Computed values

| Compound | Space group | System | Functional | Remark | Result |
|---|---|---|---|---|---|
| WBa<sub>4</sub>N<sub>4</sub>Cl<sub>2</sub> | P2<sub>1</sub>/m | (100) surface plane, terminated by half a plane of Ba over N | r2SCAN+rVV10 | - | displacement of surface barium atoms away from the middle of the slab -0.18 Å |
| Rh<sub>2</sub>Ge | Pnma | - | r²SCAN | - | formation energy per atom -0.47 eV per atom |
| Ni3PtSi4 | P21/m | (012) surface, ending in 4 Si over Ni3Pt | r²SCAN | - | mean tensile surface stress (τ<sub>11</sub> + τ<sub>22</sub>)/2 0.1 N/m |
| monoclinic hafnium oxide | P2<sub>1</sub>/c | barium-calcium pair (Ba<sub>Hf</sub>–Ca<sub>Hf</sub>) | PBE0 | the host may rearrange around Ba_Hf–Ca_Hf(-2); the host may rearrange around Ba_Hf(0) | binding energy of the complex (Ba<sub>Hf</sub><sup>×</sup> + Ca<sub>Hf</sub>′′ ⇌ (Ba<sub>Hf</sub>-Ca<sub>Hf</sub>)′′, energy cost of separating the pair) 1.02 eV |
| alpha-Sr3(PO4)2 | R-3m | interstitial Li | r2SCAN with HSE06 band edges | further charges may be stable | no. of unpaired electrons for defect charge +1 0.00; no. of unpaired electrons for defect charge 0 1 |
| chalcopyrite cadmium silicon arsenide | I-42d | europium at the cadmium position | r2SCAN with HSE06 band edges | - | no. of unpaired electrons for defect charge +1 6; no. of unpaired electrons for defect charge 0 7 |
| Sb3AsSe6 | P21/m | (10-1) surface, ending in Se over Sb, Se and Sb and, on the other side, ending in Se over As, Se and Sb | r2SCAN+rVV10 | - | average surface energy of the two slab faces 0.24 J/m2; mean tensile surface stress averaged over in-plane directions 0.2 N/m |
| anti-K2NiF4-type Sr<sub>4</sub>P<sub>2</sub>O | - | (001) surface plane, terminated by Sr over P | r2SCAN+rVV10 | - | occupied surface-state energy relative to the VBM 0.30 eV; mean tensile surface stress (τ<sub>11</sub> + τ<sub>22</sub>)/2 1.1 N/m |
| silicon diarsenide | C2/m | - | r2SCAN+rVV10 | - | calculated energy band gap of an isolated layer 1.35 eV; calculated minimum direct band gap of the monolayer 1.51 eV |
| ZnN<sub>2</sub>H<sub>4</sub>Te | P2<sub>1</sub> | - | r2SCAN+rVV10 | - | monolayer thickness excluding van der Waals radii 8.10 Å; bulk interlayer spacing 7.13 Å; minimum interatomic separation between neighbouring layers 2.64 Å |
| calcite (calcium carbonate) | - | (10-14) surface plane, terminated by O over CaCO, from the bulk band edges | r²SCAN | - | E<sub>vac</sub> − E<sub>VBM</sub> 6.53 eV |
| YAsTe | Pnma | (001) surface plane, terminated by Y over Te | r2SCAN+rVV10 | - | bulk CBM minus lowest unoccupied surface-state energy 0.17 eV; mean tensile surface stress (τ<sub>11</sub> + τ<sub>22</sub>)/2 0.2 N/m |
| AgInTeS | Cc | In on Ag's site | HSE06 | further charges may be stable | (2+/0) level relative to the valence band maximum 1.02 eV; (2+/0) level's depth below the conduction band minimum 0.13 eV |
| Sr<sub>5</sub>P<sub>8</sub> | C2/m | carbon at the phosphorus position, 4i site at (0.29, 0, 0.74) | r2SCAN+rVV10 with HSE06 band edges | - | (2+/+) level relative to the valence band maximum 0.06 eV; (2+/+) level's depth below the conduction band minimum 1.80 eV; (+/0) level relative to the valence band maximum 0.48 eV; donor ionization energy (+/0) 1.39 eV; acceptor ionization energy (0/−) 0.61 eV; (0/−) level's depth below the conduction band minimum 1.26 eV |
| gallium nitride | - | vacancy-mediated silicon diffusion on the gallium sublattice, charge state -2 | CCSD(T) embedded in RPA+ | this method missed its lab check | activation energy for migration in the (0 0 1) plane 3.45 eV |
| ZrCa<sub>4</sub>N<sub>4</sub> | P-1 | (2-21) surface plane, terminated by ZrCa4N4 over ZrCa4N4, from the bulk band edges | r²SCAN | - | E<sub>vac</sub> − E<sub>CBM</sub> 1.12 eV |
| Ga<sub>5</sub>As<sub>3</sub>S<sub>3</sub> | Pmm2 | fluorine at the sulfur position, 1b (0, 0.5, 0.8) | r2SCAN with HSE06 band edges | - | (+/−) level relative to the valence band maximum 1.33 eV; (+/−) level's depth below the conduction band minimum 0.38 eV |
| Sr6YRh(BO3)6 | R-3 | O vacancy, site 18f at 0.01 0.26 0.19, in the growth that favours it most | r2SCAN with HSE06 band edges | further charges may be stable | energy of formation for net charge +2 with the electron chemical potential at the VBM -1.48 eV; energy of formation for net charge +1 with the electron chemical potential at the VBM 0.62 eV; energy of formation for net charge 0 with the electron chemical potential at the VBM 4.45 eV |
| SrW<sub>x</sub>Cr<sub>1−x</sub>O<sub>4</sub> (x = 0.25) | I4<sub>1</sub>/a | random mixed crystal | r²SCAN | - | volume 14.1 A^3/atom |
| B19 TiPt | Pmma | (101) surface, ending in Ti over Pt | r²SCAN | - | work function 3.84 eV |
| silicon | - | tin-vacancy pair (Sn<sub>Si</sub>–V<sub>Si</sub>) | r²SCAN | at or just beyond a band edge in HSE06 | (2+/+) level relative to the valence band maximum -0.17 eV |
| ZnCd<sub>2</sub>S<sub>3</sub> | Imm2 | missing cadmium atom, under the most favorable growth conditions for the defect | r2SCAN with HSE06 band edges | further charges may be stable | energy of formation for net charge +4 with the electron chemical potential at the VBM 1.46 eV; energy of formation for net charge +2 with the electron chemical potential at the VBM 1.18 eV; energy of formation for net charge +1 with the electron chemical potential at the VBM 2.16 eV; energy of formation for net charge 0 with the electron chemical potential at the VBM 2.60 eV; energy of formation for net charge -1 with the electron chemical potential at the VBM 3.22 eV; energy of formation for net charge -2 with the electron chemical potential at the VBM 4.41 eV |
| YInO3 | P63cm | (10-10) surface, ending in O over YInO, O and YInO3, from the bulk band edges | r²SCAN | - | E<sub>vac</sub> − E<sub>CBM</sub> 2.96 eV |
| Cu2Cd0.667Mg0.333SiSe4 | Pmn21 | random alloy | r²SCAN | - | mean nearest-neighbour Cd–Se distance 2.66 Å; mean nearest-neighbour Mg–Se distance 2.60 Å |